Computed values

compound	space group	case	theory	remark	result
hydroxylated α-phase Al2O3 (1-102) bearing 4.1/nm² terminal OH and 4.1/nm² bridging OH	-	ordered monolayer of the aminosilane C22H49NSi (O-H* + R-SiMe2(NMe2) → O-SiMe2R* + HNMe2, R = octadecyl), molecules packed at 2.74 per nm², 2 to a cell	r²SCAN+rVV10 on rev-vdW-DF2 geometries	this kind of calculation missed its lab check; such changes were mostly too negative	work function change upon coating (vacuum level shift, no band bending) 0.16 eV
bulk SnF4	I4/mmm	etch reaction SnF4(s) + 4 CH3COOH(g) → Sn(CH3COO)4(g) + 4 HF(g)	r²SCAN+rVV10	-	ΔE_overall per atom removed 1.42 eV
monoclinic HfO2	P21/c	Mg on Hf's site next to a vacancy of O, on the O site with 3 Hf neighbours at a mean 2.08 Å, net spin 1 μB at charge +1 and 0 μB at charge 0	DD-r²SCAN + one-dimensional multiphonon theory with HSE06 coupling	one charge is never the lowest (negative U); the host also self-traps holes; from an extrapolated curve; near or past the s-wave limit, so it only shows fast capture; such values missed their lab check badly, and real capture can be far faster	direct multiphonon-emission cross section for valence-band hole capture at room temperature, q = 0 5.6e-14 cm²
amorphous multicomponent oxide with In, Ga and Zn cations in a mole ratio of 4:2:3	-	O atom (neighbours Zn at 1.96 Å (which has 4 O), In at 2.02 Å (5 O), In at 2.08 Å (5 O)), quenched structure 5, no defects, broadening of 1 eV, energy axis shifted so the ZnO peak matches experiment	r²SCAN with half a core hole	not checked against measurements; a learned potential made the glass	maximum cross-section σ_max of the 1st of 3 O K-edge absorption peaks 0.82 Mb; X-ray absorption cross-section σ at the 2nd of 3 O K-edge peaks 0.90 Mb; σ_peak (O K-edge XAS, peak 3 of 3) 0.78 Mb
the reaction HCOOH* → CHOH* + O* on Ru(10-15) precovered with 1.8 (EtCp) per nm²	-	1.69 nm² cell	optB88-vdW//rev-vdW-DF2	the same calculation in rev-vdW-DF2 missed its lab check on clean surfaces' barriers; an adsorbed state may be short-lived	E_a from the adsorbed reactant 0.82 eV
F-terminated Si0.5Ge0.5(100)-(2×1) with one F per dimer atom	-	etch step F2(g) → F (on a further Ge and a further Ge) + F (on the site's own Ge), with the surface's Ge-Ge parted (the first reaction of F2 near the Ge-Si back bond of (*Ge)(*Si)GeF2; once the site has reacted with 1 F2), at a site with one Ge that starts bonded to F at 1.72, F at 1.78, Si at 2.40 and Ge at 2.43 Å, 1.22 nm² cell	r²SCAN+rVV10	one random arrangement of the alloy	change Δp in the outward component of the cell's electric dipole moment from the starting surface to the final state with products adsorbed -0.11 e Å
(001) superlattice composed of the perovskites BaTiO3 and CaTiO3	-	1 and 1 cation planes in turn, stress-free, space group Pmm2, pseudocubic axes a ≤ b	r²SCAN+rVV10	this method missed its lab check; the cell is polar, so this may be a frozen ferroelectric's response	frequency of the soft mode polarized along a 121 cm^-1; soft-mode frequency ω_s in the b direction 170 cm^-1; soft-mode frequency along the c axis 128 cm^-1; soft-mode fraction of the ionic dielectric tensor component ε_ion,aa 0.27; Δε_soft/ε_ion along b 0.52; Δε_soft/ε_ion along c 0.79
SiClI2* dissociation into SiI2* and Cl* on the Si-terminated C49-TiSi2(021) surface (a < c < b)	-	-	harmonic transition-state theory on optB88-vdW//rev-vdW-DF2	the same calculation in rev-vdW-DF2 missed its lab check on barriers; the surface itself rearranges; an adsorbate has partly split	log10 of the forward rate constant in s⁻¹ at 200 °C 7.8; log10 of the forward rate constant in s⁻¹ at 300 °C 8.7; log10 of the forward rate constant in s⁻¹ at 400 °C 9.4
dissociation of adsorbed SiH3Cl into adsorbed SiH2Cl and adsorbed H on the Si-terminated (011) surface of MnP-type RhSi (b < a < c setting) precovered with 15.2 F per nm²	-	cell cross-section 1.58 nm^2	harmonic transition-state theory on RPBE//rev-vdW-DF2	the surface itself rearranges; the layer rearranges into a lower form than its reference; an adsorbed state may be short-lived; the layer has a lower arrangement that the search missed; counts from the reactant's rearranged layer; the top may be too high, as its layer is in a higher form than the reactant's; may include a further rebuilding of the surface; the layer is metastable; a lower path, on which other bonds change too, may exist; only an estimate, as no saddle converged; may be too fast, as any rise to the separated fragments isn't counted; a reactant or product has no intact minimum; the reactant is unbound in this method, so this means little	log10 of the forward rate constant in s⁻¹ at 200 °C -23.6; log10 of the forward rate constant in s⁻¹ at 300 °C -17.7; log10 of the forward rate constant in s⁻¹ at 400 °C -13.6
aqueous oxidation of the Si-As bond of SiH2(OH)-AsH2 (a cluster model of arsenic-doped silicon) by H2O2 with NH3	-	3 more explicit waters, c(etchant) = 1 mol/L, etchant preassembled, oxidation in multiple steps	ωB97M-V/C-PCM//B3LYP-D4	this method missed its lab check	overall free-energy barrier ΔG‡ (25 °C, largest climb from the reactants or any earlier minimum) 57.7 kJ mol⁻¹; log10 of the pseudo-first-order Eyring rate constant per bond in s⁻¹ at 25 °C and 1 mol/L preassociated etchant 2.7
Zn_Hf near the a-HfO2/a-InGaZnO4 interface	-	8-coordinated site (all O) in amorphous HfO2, 0.5 Å away from interface 2	r2SCAN	one site in one model; a metastable level in HSE06; the glass itself may hold the carrier; includes a wider rearrangement of the stack; involves a charge at which the stack's own anions bond to each other; not converged with the cell's size; the same calculation in HSE06 missed its lab check	+2/+1 CTL referenced to the VBM of amorphous InGaZnO4 0.40 eV; +1/0 CTL referenced to the VBM of amorphous InGaZnO4 0.67 eV
the reaction Rh(cod)(Cp)* → Rh(cyclo[CCHCHCHCH])(cod)* + H* on Rh(211) precovered with 1.1 (Cp) per nm²	-	1.78 nm² cell, cod: 1,5-cyclooctadiene	RPBE//rev-vdW-DF2	-	E_TS − E(gas-phase reactant) 1.83 eV; transition-state destabilisation relative to the clean surface, both energies referenced to the gas (positive = less stable) 1.17 eV
amorphous Ga-Zn mixed oxide with a molar Ga-to-Zn ratio of 5:1	-	Ga atom (bonded to 4 O at 1.83 to 1.87 Å), quenched structure 6, no defects	HSE06 on r²SCAN geometries	such values missed their lab check; a learned potential made the glass	nuclear quadrupole coupling constant C_Q of ⁷¹Ga -12.4 MHz
Mn-doped β-Ga2O3 (C2/m, 4.17% of Ga sites substituted, 1.6×10²¹ cm⁻³)	-	ordered array of neutral impurities, 6 nearest-neighbor O, pure host's r2SCAN lattice, local symmetry C_s, spin-orbit coupling neglected	TASK on r²SCAN geometries	not checked against measurements; another form is close in energy, and other methods may prefer it	calculated mean position of the lowest majority-spin Mn d level in the band gap above the VBM 1.72 eV; calculated bottom of the lowest majority-spin Mn d level in the gap (above the valence band edge) 1.65 eV; calculated upper bound of the lowest majority-spin Mn d level within the band gap, measured from the VBM 1.78 eV; occupation of the lowest majority-spin Mn d level in the band gap 100 %; share on Mn of the lowest majority-spin Mn d level in the gap 57 %
amorphous In-Ga mixed oxide with a molar In-to-Ga ratio of 2:1	-	10 O atoms (those within 4 Å of the defect) at interstitial H (charge -1; as H on metal; nearest metals In at 1.8 Å, In at 2.3 Å, Ga at 2.5 Å, In at 3.2 Å and Ga at 3.5 Å)	r2SCAN	not checked against measurements; a learned potential made the glass; usually not the lowest form at this charge; without the cell's charged background, about 0.2 eV higher per unit of positive charge	mean initial-state chemical shift in O 1s binding energy with respect to the same sites in the defect-free host -0.14 eV
gaseous As(NMe2)3	-	name: tris(dimethylamino)arsine	binary-encounter-Bethe (BEB) theory on G0W0 levels//ωB97X-D3(BJ)	not checked against measurements	8 eV total electron ionisation (EI) cross-section 0.0215 Å²; 10 eV total electron ionisation (EI) cross-section 0.930 Å²; 12 eV total electron ionisation (EI) cross-section 2.22 Å²; 15 eV total electron ionisation (EI) cross-section 5.11 Å²; 20 eV total electron ionisation (EI) cross-section 11.8 Å²; 30 eV total electron ionisation (EI) cross-section 21.4 Å²